Calculated properties

PBEsol+DMFT predicts that FeNaP (P4/nmm, #129) (at 3 GPa) has a largest paramagnetic-state d-shell local moment at long times of 0.231 μB, a maximum equal-time d-shell moment of 1.707 μB and a quasiparticle mass enhancement of 1.375.
PBEsol+DMFT gives Cd5Ru6P (Immm, #71) a largest paramagnetic-state d-shell local moment at long times of 0.456 μB, a maximum equal-time d-shell moment of 1.581 μB and a quasiparticle mass enhancement of 1.397.
PBEsol+DMFT gives Ag8V (I4/mmm, #139) (using the VPt8 cell parameters) a largest paramagnetic-state d-shell local moment at long times of 3.398 μB and a maximum equal-time d-shell moment of 3.566 μB.
PBEsol+DMFT gives Fe5BGe2 (I4/mcm) (+1% biaxial strain in the (100) plane) a largest paramagnetic-state d-shell local moment at long times of 1.309 μB, a maximum equal-time d-shell moment of 2.084 μB and a quasiparticle mass enhancement of 2.513.
PBEsol+DMFT gives Cr2Nb2TaN5 (Imm2, #44) (at 15 GPa) a largest paramagnetic-state d-shell local moment at long times of 2.335 μB and a maximum equal-time d-shell moment of 2.739 μB.
PBEsol+DMFT gives SnCo4Fe (C2/m, #12) a largest paramagnetic-state d-shell local moment at long times of 1.745 μB, a maximum equal-time d-shell moment of 2.315 μB and a quasiparticle mass enhancement of 2.613.
PBEsol+DMFT predicts that Co7Sn (Fm-3m) has a largest paramagnetic-state d-shell local moment at long times of 0.897 μB, a maximum equal-time d-shell moment of 1.686 μB and a quasiparticle mass enhancement of 2.095.
PBEsol+DMFT predicts that PbSnRu (Ima2, #46) has a largest paramagnetic-state d-shell local moment at long times of 0.169 μB, a maximum equal-time d-shell moment of 1.474 μB and a quasiparticle mass enhancement of 1.178.
PBEsol+DMFT gives NbAg5 (P4/mmm) (on the lattice of ZrAg5) a largest paramagnetic-state d-shell local moment at long times of 0.259 μB, a maximum equal-time d-shell moment of 1.835 μB and a quasiparticle mass enhancement of 1.123.
PBEsol+DMFT predicts that Rh2CrS4 (Fd-3m, #227) has a largest paramagnetic-state d-shell local moment at long times of 3.606 μB and a maximum equal-time d-shell moment of 3.817 μB.
PBEsol+DMFT gives Al3Nb2 (Cmcm, #63) a largest paramagnetic-state d-shell local moment at long times of 0.192 μB, a maximum equal-time d-shell moment of 1.769 μB and a quasiparticle mass enhancement of 1.130.
PBEsol+DMFT predicts that CoHfLiGe (F-43m, #216) has a largest paramagnetic-state d-shell local moment at long times of 0.030 μB and a maximum equal-time d-shell moment of 1.370 μB.